formula & symmetry & method & result \\
\hline
C$_2$H$_2$N$_8$O$_3$Pb & C2/c & r2SCAN+rVV10 & √⟨u_a²⟩ of H at 298 K 0.211 Å; rms displacement u$_{rms}$ of H along [010] at T = 298 K 0.172 Å; rms thermal displacement of H atoms parallel to c at 298 K 0.178 Å \\
perovskite YGaO$_3$ & Pnma & r2SCAN meta-GGA & √⟨u_a²⟩ of Y at 298 K 0.062 Å; rms displacement u$_{rms}$ of Y along [010] at T = 298 K 0.068 Å; rms thermal displacement of Y atoms parallel to c at 298 K 0.067 Å; √⟨u_a²⟩ of Ga at 298 K 0.061 Å; rms displacement u$_{rms}$ of Ga along [010] at T = 298 K 0.058 Å; rms thermal displacement of Ga atoms parallel to c at 298 K 0.060 Å \\
CdC$_2$O$_4$ & P2$_1$/c & r2SCAN meta-GGA & √⟨u_a²⟩ of Cd at 298 K 0.116 Å; rms displacement u$_{rms}$ of Cd along [010] at T = 298 K 0.111 Å; rms thermal displacement of Cd atoms parallel to c at 298 K 0.114 Å; √⟨u_a²⟩ of C at 298 K 0.094 Å; rms displacement u$_{rms}$ of C along [010] at T = 298 K 0.101 Å; rms thermal displacement of C atoms parallel to c at 298 K 0.102 Å \\
MgMnGa4Se8 & C2 & r2SCAN+rVV10 & √⟨u_a²⟩ of Mg at 298 K 0.117 Å; rms displacement u$_{rms}$ of Mg along [010] at T = 298 K 0.131 Å; rms thermal displacement of Mg atoms parallel to c at 298 K 0.114 Å; √⟨u_a²⟩ of Mn at 298 K 0.116 Å; rms displacement u$_{rms}$ of Mn along [010] at T = 298 K 0.129 Å; rms thermal displacement of Mn atoms parallel to c at 298 K 0.114 Å \\
Ag$_2$ZnF$_8$ & P2$_1$/c & r2SCAN meta-GGA & √⟨u_a²⟩ of F at 298 K 0.135 Å; rms displacement u$_{rms}$ of F along [010] at T = 298 K 0.155 Å; rms thermal displacement of F atoms parallel to c at 298 K 0.131 Å \\
Mn$_2$CrV$_3$(PO$_4$)$_6$ & P1 & r2SCAN+U & √⟨u_a²⟩ of Mn at 298 K 0.084 Å; rms displacement u$_{rms}$ of Mn along [010] at T = 298 K 0.084 Å; rms thermal displacement of Mn atoms parallel to c at 298 K 0.086 Å; √⟨u_a²⟩ of Cr at 298 K 0.061 Å; rms displacement u$_{rms}$ of Cr along [010] at T = 298 K 0.061 Å; rms thermal displacement of Cr atoms parallel to c at 298 K 0.061 Å \\
CuHg$_2$AlSe$_4$ & I-4 & r2SCAN+rVV10 & rms thermal displacement of Cu atoms parallel to c at 298 K 0.144 Å; square root of the mean-square displacement (MSD) of Cu along an axis normal to c at 298 K 0.143 Å; rms thermal displacement of Hg atoms parallel to c at 298 K 0.183 Å; square root of the mean-square displacement (MSD) of Hg along an axis normal to c at 298 K 0.165 Å; rms thermal displacement of Al atoms parallel to c at 298 K 0.109 Å; square root of the mean-square displacement (MSD) of Al along an axis normal to c at 298 K 0.107 Å \\
GdGaGe$_2$O$_7$ & P2$_1$/c & r2SCAN meta-GGA & √⟨u_a²⟩ of Gd at 298 K 0.072 Å; rms displacement u$_{rms}$ of Gd along [010] at T = 298 K 0.062 Å; rms thermal displacement of Gd atoms parallel to c at 298 K 0.069 Å; √⟨u_a²⟩ of Ga at 298 K 0.069 Å; rms displacement u$_{rms}$ of Ga along [010] at T = 298 K 0.071 Å; rms thermal displacement of Ga atoms parallel to c at 298 K 0.061 Å \\
Ba2FeInO5 & Imma & r2SCAN+U & √⟨u_a²⟩ of In at 298 K 0.061 Å; rms displacement u$_{rms}$ of In along [010] at T = 298 K 0.082 Å; rms thermal displacement of In atoms parallel to c at 298 K 0.061 Å; √⟨u_a²⟩ of O at 298 K 0.113 Å; rms displacement u$_{rms}$ of O along [010] at T = 298 K 0.100 Å; rms thermal displacement of O atoms parallel to c at 298 K 0.103 Å \\
Ca$_2$GaRuO$_6$ & P2$_1$/c & r2SCAN meta-GGA & √⟨u_a²⟩ of Ca at 298 K 0.080 Å; rms displacement u$_{rms}$ of Ca along [010] at T = 298 K 0.078 Å; rms thermal displacement of Ca atoms parallel to c at 298 K 0.081 Å; √⟨u_a²⟩ of Ga at 298 K 0.063 Å; rms displacement u$_{rms}$ of Ga along [010] at T = 298 K 0.062 Å; rms thermal displacement of Ga atoms parallel to c at 298 K 0.063 Å \\
Fe$_3$Al$_2$B$_2$ & Cmmm & r2SCAN meta-GGA & √⟨u_a²⟩ of B at 298 K 0.057 Å; rms displacement u$_{rms}$ of B along [010] at T = 298 K 0.069 Å; rms thermal displacement of B atoms parallel to c at 298 K 0.065 Å \\
YBiO$_4$ & P2/c & r2SCAN meta-GGA & √⟨u_a²⟩ of Y at 298 K 0.067 Å; rms displacement u$_{rms}$ of Y along [010] at T = 298 K 0.068 Å; rms thermal displacement of Y atoms parallel to c at 298 K 0.070 Å; √⟨u_a²⟩ of Bi at 298 K 0.062 Å; rms displacement u$_{rms}$ of Bi along [010] at T = 298 K 0.071 Å; rms thermal displacement of Bi atoms parallel to c at 298 K 0.069 Å \\
Ba$_2$Mg$_2$As$_2$O & P6$_3$/mmc & r2SCAN+rVV10 & rms thermal displacement of O atoms parallel to c at 298 K 0.081 Å; square root of the mean-square displacement (MSD) of O along an axis normal to c at 298 K 0.099 Å \\
BaSr2CrO5 & I4/mcm & r2SCAN+U & rms thermal displacement of O atoms parallel to c at 298 K 0.111 Å; square root of the mean-square displacement (MSD) of O along an axis normal to c at 298 K 0.111 Å \\
SrGaH$_5$ & Pnma & r2SCAN meta-GGA & √⟨u_a²⟩ of Sr at 298 K 0.114 Å; rms displacement u$_{rms}$ of Sr along [010] at T = 298 K 0.119 Å; rms thermal displacement of Sr atoms parallel to c at 298 K 0.121 Å; √⟨u_a²⟩ of Ga at 298 K 0.132 Å; rms displacement u$_{rms}$ of Ga along [010] at T = 298 K 0.111 Å; rms thermal displacement of Ga atoms parallel to c at 298 K 0.124 Å \\
CaMg3(CO3)4 & R32 & r2SCAN meta-GGA & rms thermal displacement of Ca atoms parallel to c at 298 K 0.094 Å; square root of the mean-square displacement (MSD) of Ca along an axis normal to c at 298 K 0.095 Å; rms thermal displacement of Mg atoms parallel to c at 298 K 0.088 Å; square root of the mean-square displacement (MSD) of Mg along an axis normal to c at 298 K 0.076 Å; rms thermal displacement of C atoms parallel to c at 298 K 0.086 Å; square root of the mean-square displacement (MSD) of C along an axis normal to c at 298 K 0.074 Å \\
Ag$_2$Nb$_4$O$_{11}$ & Cc & r2SCAN meta-GGA & √⟨u_a²⟩ of Ag at 298 K 0.153 Å; rms displacement u$_{rms}$ of Ag along [010] at T = 298 K 0.139 Å; rms thermal displacement of Ag atoms parallel to c at 298 K 0.146 Å; √⟨u_a²⟩ of Nb at 298 K 0.079 Å; rms displacement u$_{rms}$ of Nb along [010] at T = 298 K 0.071 Å; rms thermal displacement of Nb atoms parallel to c at 298 K 0.081 Å \\
Ca$_3$FeRhO$_6$ & R-3c & r2SCAN+U & rms thermal displacement of O atoms parallel to c at 298 K 0.081 Å; square root of the mean-square displacement (MSD) of O along an axis normal to c at 298 K 0.087 Å \\
BaCuScTe$_2$Se & Cmcm & r2SCAN+rVV10 & √⟨u_a²⟩ of Ba at 298 K 0.095 Å; rms displacement u$_{rms}$ of Ba along [010] at T = 298 K 0.111 Å; rms thermal displacement of Ba atoms parallel to c at 298 K 0.106 Å; √⟨u_a²⟩ of Cu at 298 K 0.139 Å; rms displacement u$_{rms}$ of Cu along [010] at T = 298 K 0.123 Å; rms thermal displacement of Cu atoms parallel to c at 298 K 0.124 Å \\
Zn$_2$NiSeO$_6$ & C2/c & r2SCAN+U & √⟨u_a²⟩ of Zn at 298 K 0.080 Å; rms displacement u$_{rms}$ of Zn along [010] at T = 298 K 0.081 Å; rms thermal displacement of Zn atoms parallel to c at 298 K 0.078 Å; √⟨u_a²⟩ of Ni at 298 K 0.077 Å; rms displacement u$_{rms}$ of Ni along [010] at T = 298 K 0.064 Å; rms thermal displacement of Ni atoms parallel to c at 298 K 0.061 Å \\
double perovskite NaLa$_2$OsO$_6$ & - & r2SCAN meta-GGA & √⟨u_a²⟩ of Os at 298 K 0.060 Å; rms displacement u$_{rms}$ of Os along [010] at T = 298 K 0.060 Å; rms thermal displacement of Os atoms parallel to c at 298 K 0.060 Å; √⟨u_a²⟩ of O at 298 K 0.090 Å; rms displacement u$_{rms}$ of O along [010] at T = 298 K 0.089 Å; rms thermal displacement of O atoms parallel to c at 298 K 0.092 Å \\
AgCuCrF$_6$ & C2/c & r2SCAN+U & √⟨u_a²⟩ of Ag at 298 K 0.138 Å; rms displacement u$_{rms}$ of Ag along [010] at T = 298 K 0.132 Å; rms thermal displacement of Ag atoms parallel to c at 298 K 0.113 Å; √⟨u_a²⟩ of Cu at 298 K 0.109 Å; rms displacement u$_{rms}$ of Cu along [010] at T = 298 K 0.101 Å; rms thermal displacement of Cu atoms parallel to c at 298 K 0.142 Å \\
NiMn2O4 & Imma & r2SCAN+U & √⟨u_a²⟩ of O at 298 K 0.072 Å; rms displacement u$_{rms}$ of O along [010] at T = 298 K 0.075 Å; rms thermal displacement of O atoms parallel to c at 298 K 0.073 Å \\
Sr$_2$Mn$_2$O$_4$Se & Pnma & r2SCAN meta-GGA & √⟨u_a²⟩ of O at 298 K 0.086 Å; rms displacement u$_{rms}$ of O along [010] at T = 298 K 0.082 Å; rms thermal displacement of O atoms parallel to c at 298 K 0.100 Å; √⟨u_a²⟩ of Se at 298 K 0.099 Å; rms displacement u$_{rms}$ of Se along [010] at T = 298 K 0.114 Å; rms thermal displacement of Se atoms parallel to c at 298 K 0.097 Å \\